Computed values

C$_{10}$H$_{12}$N$_{2}$O$_{2}$ [P2$_{1}$] was studied in r2SCAN+rVV10, where its mean atoms-in-molecules (AIM) basin volume for C equals 8.6 Å^3, its mean atoms-in-molecules (AIM) basin volume for H equals 6.1 Å^3, its mean atoms-in-molecules (AIM) basin volume for O equals 15.6 Å^3 and its mean atoms-in-molecules (AIM) basin volume for N equals 13.3 Å^3.

Within r2SCAN meta-GGA, Mg$_{2}$NbIr$_{3}$ [Cmmm] is found to have a mean atoms-in-molecules (AIM) basin volume for Mg of 4.9 Å^3, a mean atoms-in-molecules (AIM) basin volume for Nb of 11.6 Å^3 and a mean atoms-in-molecules (AIM) basin volume for Ir of 23.4 Å^3.

Within r2SCAN+rVV10, Cs8O3I2 [C2/m] is found to have a mean atoms-in-molecules (AIM) basin volume for Cs of 40.0 Å^3, a mean atoms-in-molecules (AIM) basin volume for O of 19.9 Å^3 and a mean atoms-in-molecules (AIM) basin volume for I of 62.6 Å^3.

Within r2SCAN shifted to the HSE06 gap, Rb$_{2}$LiGaF$_{6}$ [R-3m] is found to have a n$_{∞}$ of 1.46, a clamped-ion dielectric permittivity ε(∞) of 2.12, a refractive index n (λ = 589 nm) of 1.46, a birefringence in the long-wavelength limit of 0.001, a birefringence (λ = 589 nm) of 0.001 and an Abbe number V$_{d}$ of 110.